Compound	System	Method	Remark	O 1s binding energy shift in the initial-state approximation, relative to the O mean in the pristine film [eV]	Initial-state O 1s core-level binding energy shift relative to the same atom in the defect-free structure [eV]
In-Ga-Zn oxide (amorphous, 4:2:3 metal atomic ratio)	O atom (bonded to 2 In and 2 Ga; 3.67 Å from the defect) at interstitial H (charge -1; as a hydroxyl; nearest metals Zn at 2.3 Å, Zn at 2.5 Å, Zn at 2.7 Å, In at 2.7 Å and In at 2.8 Å)	r²SCAN	not checked against measurements; a learned potential made the glass; it may ionize in a larger cell; metals trap two of the electrons, and in HSE06 such forms are almost never as stable as charge +1; without the cell's charged background, about 0.2 eV higher per unit of positive charge; with the core hole its sign may differ	0.03	0.18
amorphous InGaZnO4 cooled from the melt at 270 K/ps	O atom (bonded to 2 In, 1 Ga and 1 Zn; 2.63 Å from the defect) at an O vacancy holding two H (charge +2; as one H on metal and a hydroxyl; the missing O was bonded to 2 In, 1 Ga and 1 Zn; nearest metals Ga at 1.7 Å, Zn at 2.2 Å, In at 2.3 Å, In at 2.3 Å and In at 3.7 Å)	r²SCAN	not checked against measurements; a learned potential made the glass; without the cell's charged background, about 0.2 eV higher per unit of positive charge; with the core hole its sign may differ	0.07	0.15
amorphous In-Ga-Zn oxide (In:Ga:Zn = 2:1:1)	O atom (neighbours Ga at 1.84 Å (which has 4 O), Zn at 2.19 Å (4 O), In at 2.26 Å (5 O), In at 2.35 Å (5 O); 2.91 Å from the defect) at an O vacancy (charge 0; the missing O was bonded to 2 In, 1 Ga and 1 Zn; nearest metals Ga at 1.7 Å, In at 2.0 Å, In at 2.2 Å, Zn at 2.2 Å and Zn at 3.1 Å)	r²SCAN	not checked against measurements; a learned potential made the glass; it may ionize in a larger cell; with the core hole its sign may differ	0.52	0.37
amorphous GaZnO_x (Ga/Zn = 5/1)	O atom (bonded to 2 Ga and 1 Zn; to 3 Ga and 1 Zn without the defect; 4.00 Å from the defect) at interstitial H (charge -1; as a hydroxyl; nearest metals Ga at 2.4 Å, Ga at 2.4 Å, Zn at 2.9 Å, Ga at 2.9 Å and Ga at 3.3 Å)	r²SCAN	not checked against measurements; a learned potential made the glass; metals trap two of the electrons, and in HSE06 such forms are almost never as stable as charge +1; without the cell's charged background, about 0.2 eV higher per unit of positive charge; with the core hole its sign may differ	-0.07	0.01
amorphous In-Ga-Zn oxide (In:Ga:Zn = 1:2:1)	O atom (bonded to 1 In, 1 Ga and 1 Zn; 3.47 Å from the defect) at an O vacancy holding one H (charge +1; as H on metal; the missing O was bonded to 2 In and 1 Ga; nearest metals In at 2.0 Å, In at 2.1 Å, Ga at 3.0 Å, In at 3.3 Å and Zn at 3.3 Å)	r²SCAN	not checked against measurements; a learned potential made the glass; without the cell's charged background, about 0.2 eV higher per unit of positive charge; with the core hole its sign may differ	-0.25	0.13
In-Ga-Zn oxide (amorphous, 1:3:2 metal atomic ratio)	O atom (bonded to 2 Ga and 1 Zn; 3.85 Å from the defect) at an O vacancy holding one H (charge +1; as H on metal; the missing O was bonded to 1 In, 1 Ga and 1 Zn; nearest metals Zn at 1.8 Å, In at 2.2 Å, Ga at 2.7 Å, Zn at 3.3 Å and Zn at 3.7 Å)	r²SCAN	not checked against measurements; a learned potential made the glass; without the cell's charged background, about 0.2 eV higher per unit of positive charge; with the core hole its sign may differ	0.18	-0.04
amorphous GaZnO_x (Ga/Zn = 1/2)	O atom (bonded to 2 Ga and 1 Zn; 2.75 Å from the defect) (the lower in shift of 2 such) at an O vacancy (charge +2; the missing O was bonded to 1 Ga and 2 Zn; nearest metals Zn at 2.1 Å, Ga at 2.5 Å, Zn at 2.5 Å, Ga at 2.6 Å and Ga at 3.7 Å)	r²SCAN	not checked against measurements; a learned potential made the glass; without the cell's charged background, about 0.2 eV higher per unit of positive charge; with the core hole its sign may differ	0.07	0.13
In-Ga-Zn oxide (amorphous, 2:1:2 metal atomic ratio)	O atom (bonded to 4 In; 3.62 Å from the defect) at an O vacancy (charge +2; the missing O was bonded to 2 In and 2 Zn; nearest metals Zn at 1.8 Å, In at 2.3 Å, Zn at 2.9 Å, In at 2.9 Å and Zn at 3.2 Å)	r²SCAN	not checked against measurements; a learned potential made the glass; without the cell's charged background, about 0.2 eV higher per unit of positive charge; with the core hole its sign may differ	0.28	-0.08
amorphous InGaO_x (In/Ga = 3/1)	O atom (bonded to 2 In and 1 Ga; 2.92 Å from the defect) at an O vacancy holding one H (charge -1; as H on metal; the missing O was bonded to 3 In and 1 Ga; nearest metals Ga at 1.3 Å, In at 1.7 Å, In at 2.6 Å, In at 2.6 Å and In at 3.7 Å)	r²SCAN	not checked against measurements; a learned potential made the glass; metals trap two of the electrons, and in HSE06 such forms are almost never as stable as charge +1; without the cell's charged background, about 0.2 eV higher per unit of positive charge; with the core hole its sign may differ	0.28	-0.04
amorphous In-Ga oxide (In:Ga = 1:5)	O atom (bonded to 3 Ga; 2.83 Å from the defect) at an O vacancy holding one H (charge -1; as H on metal; the missing O was bonded to 3 Ga; nearest metals Ga at 1.8 Å, Ga at 1.9 Å, Ga at 2.2 Å, Ga at 3.3 Å and Ga at 3.9 Å)	r²SCAN	not checked against measurements; a learned potential made the glass; metals trap two of the electrons, and in HSE06 such forms are almost never as stable as charge +1; without the cell's charged background, about 0.2 eV higher per unit of positive charge; with the core hole its sign may differ	-0.65	-0.34
In-Ga-Zn oxide (amorphous, 1:1:4 metal atomic ratio)	O atom (bonded to 2 In, 1 Ga and 1 Zn; to 1 In, 2 Ga and 1 Zn without the defect; 1.42 Å from the defect) at an O vacancy (charge +2; the missing O was bonded to 2 In, 1 Ga and 1 Zn; nearest metals In at 1.9 Å, Zn at 2.0 Å, Ga at 2.4 Å, In at 2.6 Å and Zn at 3.2 Å)	r²SCAN	not checked against measurements; a learned potential made the glass; without the cell's charged background, about 0.2 eV higher per unit of positive charge; with the core hole its sign may differ	0.30	0.04
In-Ga-Zn oxide (amorphous, 3:2:1 metal atomic ratio)	O atom (bonded to 2 In, 1 Ga and 1 Zn; 3.74 Å from the defect) at interstitial H (charge -1; as a hydroxyl; nearest metals Zn at 2.3 Å, In at 2.5 Å, Ga at 2.6 Å, In at 2.8 Å and In at 3.4 Å)	r²SCAN	not checked against measurements; a learned potential made the glass; it may ionize in a larger cell; metals trap two of the electrons, and in HSE06 such forms are almost never as stable as charge +1; without the cell's charged background, about 0.2 eV higher per unit of positive charge; with the core hole its sign may differ	-0.04	0.34